We ran HISS on the N interstitial in HZO in Pc (spin-polarized, total moment 0 μB at charge state +3 and 1 μB at charge state +2, not the lowest-energy structure but a metastable one at charge state +3) (remark: such values missed their lab check) and found that its reorganisation energy λ for q = +3, starting at the q = +2 equilibrium geometry is 1.62 eV, its Huang–Rhys factor in charge state +3, starting from the geometry of charge state +2 is 41, its effective mode energy in charge state +3, one-dimensional +3/+2 configuration coordinate is 35 meV, its reorganisation energy λ for q = +2, starting at the q = +3 equilibrium geometry is 1.54 eV, its Huang–Rhys factor in charge state +2, starting from the geometry of charge state +3 is 34 and its effective mode energy in charge state +2, one-dimensional +3/+2 configuration coordinate is 41 meV. When the etch step I(g) → I (on its neighbour Si), with the surface's Si-Si (the named bond) parted, and Si-H formed (the first reaction of I• near the Si-Si dimer bond of (*Si)2(*SiH)SiI) on Si(100)-(2×1), with one H on each dimer atom (1.18 nm² cell) is calculated with RPBE//r2SCAN+rVV10 (remark: not checked against measurements; without the halogen atom's spin-orbit coupling), the reaction energy with the separated reactants as the zero of energy is -0.37 eV. When the reaction Cl* + H* → HCl(g) (recombinative desorption) at two bonded surface atoms (Al-Cl and N-H) on otherwise uncovered AlN(11-20) (in-plane supercell area of 1.07 nm²) is calculated with HSE06-D3(BJ)//r2SCAN+rVV10 (remark: its k-points omit Γ, so the gap may be too wide), the theoretical HOMO–LUMO gap of the thin slab before reaction (including surface states) is 4.35 eV, the vacuum-aligned highest occupied eigenvalue of the initial slab is -6.75 eV, the vacuum-referenced LUMO level of the slab prior to the reaction is -2.40 eV, the theoretical thin-slab band gap including surface states after the reaction and removal of any gaseous product is 4.75 eV, the post-reaction HOMO level of the slab relative to E_vac (any gaseous by-product removed) is -6.55 eV and the slab ε_LUMO referenced to the vacuum level (after the step, any evolved gas removed) is -1.80 eV. We ran r2SCAN on crystalline InGaZnO4 (R3m) containing 7.7×10²⁰ cm⁻³ of substitutional B on 6.25% of the Ga positions (crystal with separate Ga and Zn layers, neutral dopants in a periodic supercell, undoped r2SCAN lattice parameters, C_s site symmetry, without SOC) (remark: not checked against measurements) and found that its conduction electron group velocity as a fraction of the undoped band's at the filling level for one electron per dopant atom, corrected for folding by the dopant superlattice is 0.99, its unfolded CB spectral weight at E_F assuming 1 e⁻ per dopant is 94 %, its B-derived fraction of the conduction band (CB) at the nominal Fermi level for one electron per impurity is 0.4 % and its conduction-band character from the original atom on the dopant site before substitution, at the one-electron-per-dopant Fermi level is 1.0 %.